We ran HSE06 on O vacancy in the vicinity of the a-InGaZnO₄/a-SiO₂ interface (model no. 2) (at a depth of 2.1 Å in amorphous InGaZnO₄ from interface 2, with 1 Ga, 2 In and 1 Zn nearest neighbors) (remark: one site in one model; one charge is only metastable; the glass itself may hold the carrier; not converged with the cell's size; a lower structure may be missing; this method missed its lab check) and found that its (+2/0) charge transition level above the a-InGaZnO₄ VBM is 3.41 eV, its Ec − E(+2/0), amorphous InGaZnO₄ is -0.79 eV, its (+2/0) charge transition level above the a-SiO₂ VBM is 4.15 eV and its Ec − E(+2/0), amorphous SiO₂ is 3.32 eV.
We ran TASK on V_O defect in the interface region of a-Al₂O₃ on a-InGaZnO₄ (distance to interface 1 = 1.5 Å, in a-InGaZnO₄, nearest neighbors 1 × Ga, 2 × In) (remark: one site in one model; a metastable level in HSE06; the glass itself may hold the carrier; the carrier is trapped on other atoms nearby; the same calculation in HSE06 missed its lab check) and found that its (+1/0) charge transition level above the a-InGaZnO₄ VBM is 1.93 eV.